low-density amorphous InGaZnO₄ (5.53 g/cm³), hydroxyl's H at interstitial H (charge -1; with two electrons trapped on metals)
functional: r²SCAN
remark: such values missed their lab check, which had only other elements; a learned potential made the glass; some sites may ionize in a larger cell; some sites aren't minima in HSE06; most sites include a lasting rearrangement of the glass; most sites are probably less stable than at charge +1
unsigned quadrupolar coupling C_Q of the ²H nucleus, average of 32 sites: 0.248 MHz
²H C_Q magnitude (min. of 32 sites): 0.149 MHz
largest absolute ²H quadrupole coupling constant C_Q among 32 sites: 0.308 MHz
SD (1σ) of abs(C_Q) for ²H over 32 sites: 0.044 MHz
mean abs(C_Q) for ²H over the 5 sites whose O is coordinated to 1 Ga + 1 Zn: 0.268 MHz
size of the quadrupole coupling C_Q of ²H (mean over the 3 sites where its O is bonded to 2 In): 0.267 MHz

amorphous In-Zn-O with In:Zn = 1:1, H on metal at an O vacancy holding one H (charge +1)
functional: LAK on r2SCAN geometries
remark: such values missed their lab check, which had only other elements; a learned potential made the glass; some sites include a lasting rearrangement of the glass
unsigned quadrupolar coupling C_Q of the ²H nucleus, average of 12 sites: 0.047 MHz
²H C_Q magnitude (min. of 12 sites): 0.026 MHz
largest absolute ²H quadrupole coupling constant C_Q among 12 sites: 0.073 MHz
SD (1σ) of abs(C_Q) for ²H over 12 sites: 0.014 MHz

amorphous multicomponent oxide with In, Ga and Zn cations in a mole ratio of 2:1:2, H on metal at an O vacancy holding one H (charge -1; with two electrons trapped on metals)
functional: r²SCAN
remark: such values missed their lab check, which had only other elements; a learned potential made the glass; most sites may ionize in a larger cell; some sites aren't minima in HSE06; some sites include a lasting rearrangement of the glass; most sites are probably less stable than at charge +1
unsigned quadrupolar coupling C_Q of the ²H nucleus, average of 10 sites: 0.061 MHz
²H C_Q magnitude (min. of 10 sites): 0.030 MHz
largest absolute ²H quadrupole coupling constant C_Q among 10 sites: 0.091 MHz
SD (1σ) of abs(C_Q) for ²H over 10 sites: 0.018 MHz

amorphous multicomponent oxide with In, Ga and Zn cations in a mole ratio of 1:3:6, H on metal at an O vacancy holding two H (charge +2)
functional: LAK on r2SCAN geometries
remark: such values missed their lab check, which had only other elements; a learned potential made the glass; some sites aren't minima in HSE06; some sites include a lasting rearrangement of the glass
unsigned quadrupolar coupling C_Q of the ²H nucleus, average of 4 sites: 0.066 MHz
²H C_Q magnitude (min. of 4 sites): 0.039 MHz
largest absolute ²H quadrupole coupling constant C_Q among 4 sites: 0.082 MHz
SD (1σ) of abs(C_Q) for ²H over 4 sites: 0.019 MHz

amorphous In-Ga-Zn oxide (In:Ga:Zn = 2:1:1), hydroxyl's H at interstitial H (charge +1)
functional: LAK on r2SCAN geometries
remark: such values missed their lab check, which had only other elements; a learned potential made the glass; some sites aren't minima in HSE06; some sites include a lasting rearrangement of the glass
unsigned quadrupolar coupling C_Q of the ²H nucleus, average of 27 sites: 0.226 MHz
²H C_Q magnitude (min. of 27 sites): 0.137 MHz
largest absolute ²H quadrupole coupling constant C_Q among 27 sites: 0.300 MHz
SD (1σ) of abs(C_Q) for ²H over 27 sites: 0.052 MHz
mean abs(C_Q) for ²H over the 6 sites whose O is coordinated to 2 In + 1 Zn: 0.231 MHz
size of the quadrupole coupling C_Q of ²H (mean over the 7 sites where its O is bonded to 3 In): 0.259 MHz

amorphous In-Ga-O with In:Ga = 1:5, H on metal at interstitial H (charge -1)
functional: LAK on r2SCAN geometries
remark: such values missed their lab check, which had only other elements; a learned potential made the glass; some sites include a lasting rearrangement of the glass; most sites probably have a lower form
unsigned quadrupolar coupling C_Q of the ²H nucleus, average of 8 sites: 0.065 MHz
²H C_Q magnitude (min. of 8 sites): 0.042 MHz
largest absolute ²H quadrupole coupling constant C_Q among 8 sites: 0.089 MHz
SD (1σ) of abs(C_Q) for ²H over 8 sites: 0.017 MHz

amorphous multicomponent oxide with In, Ga and Zn cations in a mole ratio of 1:1:2, H on metal at interstitial H (charge -1)
functional: r²SCAN
remark: such values missed their lab check, which had only other elements; a learned potential made the glass; some sites include a lasting rearrangement of the glass; most sites probably have a lower form
size of the quadrupole coupling C_Q of ²H (mean over the 4 sites where it's bonded to 2 Zn): 0.046 MHz

amorphous multicomponent oxide with In, Ga and Zn cations in a mole ratio of 4:1:1, hydroxyl's H at interstitial H (charge +1)
functional: HSE06 on r2SCAN geometries
remark: such values missed their lab check, which had only other elements; a learned potential made the glass; some sites aren't minima in HSE06; some sites include a lasting rearrangement of the glass
unsigned quadrupolar coupling C_Q of the ²H nucleus, average of 16 sites: 0.222 MHz
²H C_Q magnitude (min. of 16 sites): 0.138 MHz
largest absolute ²H quadrupole coupling constant C_Q among 16 sites: 0.284 MHz
SD (1σ) of abs(C_Q) for ²H over 16 sites: 0.044 MHz
size of the quadrupole coupling C_Q of ²H (mean over the 3 sites where its O is bonded to 2 In): 0.219 MHz
mean abs(C_Q) for ²H over the 5 sites whose O is coordinated to 2 In + 1 Zn: 0.214 MHz

amorphous In-Ga-Zn oxide (In:Ga:Zn = 5:1:6), hydroxyl's H at an O vacancy holding two H (charge +2)
functional: LAK on r2SCAN geometries
remark: such values missed their lab check, which had only other elements; a learned potential made the glass; some sites include a lasting rearrangement of the glass
unsigned quadrupolar coupling C_Q of the ²H nucleus, average of 4 sites: 0.151 MHz
²H C_Q magnitude (min. of 4 sites): 0.106 MHz
largest absolute ²H quadrupole coupling constant C_Q among 4 sites: 0.177 MHz
SD (1σ) of abs(C_Q) for ²H over 4 sites: 0.031 MHz

amorphous In-Zn-O with In:Zn = 5:1, hydroxyl's H at interstitial H (charge +1)
functional: LAK on r2SCAN geometries
remark: such values missed their lab check, which had only other elements; a learned potential made the glass
unsigned quadrupolar coupling C_Q of the ²H nucleus, average of 8 sites: 0.224 MHz
²H C_Q magnitude (min. of 8 sites): 0.172 MHz
largest absolute ²H quadrupole coupling constant C_Q among 8 sites: 0.309 MHz
SD (1σ) of abs(C_Q) for ²H over 8 sites: 0.046 MHz

amorphous In₂O₃ (a-In₂O₃), H on metal at an O vacancy holding two H (charge 0)
functional: LAK on r2SCAN geometries
remark: such values missed their lab check, which had only other elements; a learned potential made the glass; some sites aren't minima in HSE06; some sites include a lasting rearrangement of the glass
unsigned quadrupolar coupling C_Q of the ²H nucleus, average of 8 sites: 0.055 MHz
²H C_Q magnitude (min. of 8 sites): 0.047 MHz
largest absolute ²H quadrupole coupling constant C_Q among 8 sites: 0.071 MHz
SD (1σ) of abs(C_Q) for ²H over 8 sites: 0.008 MHz

amorphous multicomponent oxide with In, Ga and Zn cations in a mole ratio of 4:2:3, H on metal at an O vacancy holding one H (charge -1; with two electrons trapped on metals)
functional: LAK on r2SCAN geometries
remark: such values missed their lab check, which had only other elements; a learned potential made the glass; most sites may ionize in a larger cell; some sites include a lasting rearrangement of the glass; most sites are probably less stable than at charge +1
unsigned quadrupolar coupling C_Q of the ²H nucleus, average of 15 sites: 0.062 MHz
²H C_Q magnitude (min. of 15 sites): 0.027 MHz
largest absolute ²H quadrupole coupling constant C_Q among 15 sites: 0.091 MHz
SD (1σ) of abs(C_Q) for ²H over 15 sites: 0.018 MHz
size of the quadrupole coupling C_Q of ²H (mean over the 4 sites where it's bonded to 1 Ga and 1 Zn): 0.073 MHz
size of the quadrupole coupling C_Q of ²H (mean over the 3 sites where it's bonded to 2 In): 0.058 MHz

amorphous In-Ga-Zn oxide (In:Ga:Zn = 3:2:1), hydroxyl's H at interstitial H (charge -1; with two electrons trapped on metals)
functional: HSE06 on r2SCAN geometries
remark: such values missed their lab check, which had only other elements; a learned potential made the glass; some sites may ionize in a larger cell; some sites include a lasting rearrangement of the glass; most sites are probably less stable than at charge +1
unsigned quadrupolar coupling C_Q of the ²H nucleus, average of 8 sites: 0.241 MHz
²H C_Q magnitude (min. of 8 sites): 0.138 MHz
largest absolute ²H quadrupole coupling constant C_Q among 8 sites: 0.279 MHz
SD (1σ) of abs(C_Q) for ²H over 8 sites: 0.050 MHz

amorphous Ga-Zn-O with Ga:Zn = 5:1, H on metal at an O vacancy holding one H (charge +1)
functional: HSE06 on r2SCAN geometries
remark: such values missed their lab check, which had only other elements; a learned potential made the glass; some sites include a lasting rearrangement of the glass
unsigned quadrupolar coupling C_Q of the ²H nucleus, average of 6 sites: 0.082 MHz
²H C_Q magnitude (min. of 6 sites): 0.061 MHz
largest absolute ²H quadrupole coupling constant C_Q among 6 sites: 0.109 MHz
SD (1σ) of abs(C_Q) for ²H over 6 sites: 0.016 MHz

amorphous Ga-Zn-O with Ga:Zn = 1:1, H on metal at an O vacancy holding two H (charge 0)
functional: HSE06 on r2SCAN geometries
remark: such values missed their lab check, which had only other elements; a learned potential made the glass
unsigned quadrupolar coupling C_Q of the ²H nucleus, average of 4 sites: 0.061 MHz
²H C_Q magnitude (min. of 4 sites): 0.044 MHz
largest absolute ²H quadrupole coupling constant C_Q among 4 sites: 0.085 MHz
SD (1σ) of abs(C_Q) for ²H over 4 sites: 0.019 MHz

amorphous In-Ga-Zn oxide (In:Ga:Zn = 3:1:1), H on metal at an O vacancy holding one H (charge -1; with two electrons trapped on metals)
functional: LAK on r2SCAN geometries
remark: such values missed their lab check, which had only other elements; a learned potential made the glass; most sites may ionize in a larger cell; some sites include a lasting rearrangement of the glass; most sites are probably less stable than at charge +1
unsigned quadrupolar coupling C_Q of the ²H nucleus, average of 9 sites: 0.064 MHz
²H C_Q magnitude (min. of 9 sites): 0.043 MHz
largest absolute ²H quadrupole coupling constant C_Q among 9 sites: 0.092 MHz
SD (1σ) of abs(C_Q) for ²H over 9 sites: 0.018 MHz

amorphous multicomponent oxide with In, Ga and Zn cations in a mole ratio of 10:1:1, H on metal at an O vacancy holding two H (charge 0)
functional: HSE06 on r2SCAN geometries
remark: such values missed their lab check, which had only other elements; a learned potential made the glass
unsigned quadrupolar coupling C_Q of the ²H nucleus, average of 8 sites: 0.052 MHz
²H C_Q magnitude (min. of 8 sites): 0.028 MHz
largest absolute ²H quadrupole coupling constant C_Q among 8 sites: 0.076 MHz
SD (1σ) of abs(C_Q) for ²H over 8 sites: 0.017 MHz

amorphous In-Ga oxide (In:Ga = 1:2), H on metal at an O vacancy holding two H (charge 0)
functional: HSE06 on r2SCAN geometries
remark: such values missed their lab check, which had only other elements; a learned potential made the glass; some sites include a lasting rearrangement of the glass
unsigned quadrupolar coupling C_Q of the ²H nucleus, average of 4 sites: 0.071 MHz
²H C_Q magnitude (min. of 4 sites): 0.029 MHz
largest absolute ²H quadrupole coupling constant C_Q among 4 sites: 0.099 MHz
SD (1σ) of abs(C_Q) for ²H over 4 sites: 0.030 MHz

amorphous multicomponent oxide with In, Ga and Zn cations in a mole ratio of 2:1:3, H on metal at an O vacancy holding one H (charge -1; with two electrons trapped on metals)
functional: HSE06 on r2SCAN geometries
remark: such values missed their lab check, which had only other elements; a learned potential made the glass; some sites may ionize in a larger cell; some sites include a lasting rearrangement of the glass; most sites are probably less stable than at charge +1
unsigned quadrupolar coupling C_Q of the ²H nucleus, average of 6 sites: 0.066 MHz
²H C_Q magnitude (min. of 6 sites): 0.054 MHz
largest absolute ²H quadrupole coupling constant C_Q among 6 sites: 0.078 MHz
SD (1σ) of abs(C_Q) for ²H over 6 sites: 0.008 MHz

amorphous multicomponent oxide with In, Ga and Zn cations in a mole ratio of 1:3:2, H on metal at an O vacancy holding two H (charge +2)
functional: HSE06 on r2SCAN geometries
remark: such values missed their lab check, which had only other elements; a learned potential made the glass; some sites include a lasting rearrangement of the glass
unsigned quadrupolar coupling C_Q of the ²H nucleus, average of 6 sites: 0.070 MHz
²H C_Q magnitude (min. of 6 sites): 0.033 MHz
largest absolute ²H quadrupole coupling constant C_Q among 6 sites: 0.106 MHz
SD (1σ) of abs(C_Q) for ²H over 6 sites: 0.025 MHz

amorphous In-Zn-O with In:Zn = 1:3, hydroxyl's H at an O vacancy holding two H (charge +2)
functional: HSE06 on r2SCAN geometries
remark: such values missed their lab check, which had only other elements; a learned potential made the glass
unsigned quadrupolar coupling C_Q of the ²H nucleus, average of 4 sites: 0.234 MHz
²H C_Q magnitude (min. of 4 sites): 0.171 MHz
largest absolute ²H quadrupole coupling constant C_Q among 4 sites: 0.277 MHz
SD (1σ) of abs(C_Q) for ²H over 4 sites: 0.049 MHz

amorphous In-Ga-Zn oxide (In:Ga:Zn = 1:1:4), H on metal at an O vacancy holding one H (charge +1)
functional: r²SCAN
remark: such values missed their lab check, which had only other elements; a learned potential made the glass; some sites include a lasting rearrangement of the glass
unsigned quadrupolar coupling C_Q of the ²H nucleus, average of 12 sites: 0.050 MHz
²H C_Q magnitude (min. of 12 sites): 0.035 MHz
largest absolute ²H quadrupole coupling constant C_Q among 12 sites: 0.096 MHz
SD (1σ) of abs(C_Q) for ²H over 12 sites: 0.017 MHz

amorphous In-Ga-O with In:Ga = 3:1, H on metal at an O vacancy holding two H (charge +2)
functional: r²SCAN
remark: such values missed their lab check, which had only other elements; a learned potential made the glass; some sites include a lasting rearrangement of the glass
unsigned quadrupolar coupling C_Q of the ²H nucleus, average of 4 sites: 0.073 MHz
²H C_Q magnitude (min. of 4 sites): 0.042 MHz
largest absolute ²H quadrupole coupling constant C_Q among 4 sites: 0.099 MHz
SD (1σ) of abs(C_Q) for ²H over 4 sites: 0.024 MHz

amorphous multicomponent oxide with In, Ga and Zn cations in a mole ratio of 3:1:2, H on metal at an O vacancy holding one H (charge -1; with two electrons trapped on metals)
functional: HSE06 on r2SCAN geometries
remark: such values missed their lab check, which had only other elements; a learned potential made the glass; most sites may ionize in a larger cell; some sites include a lasting rearrangement of the glass; most sites are probably less stable than at charge +1
unsigned quadrupolar coupling C_Q of the ²H nucleus, average of 10 sites: 0.062 MHz
²H C_Q magnitude (min. of 10 sites): 0.038 MHz
largest absolute ²H quadrupole coupling constant C_Q among 10 sites: 0.088 MHz
SD (1σ) of abs(C_Q) for ²H over 10 sites: 0.017 MHz
size of the quadrupole coupling C_Q of ²H (mean over the 3 sites where it's bonded to 2 In): 0.053 MHz
size of the quadrupole coupling C_Q of ²H (mean over the 3 sites where it's bonded to 1 In and 1 Zn): 0.074 MHz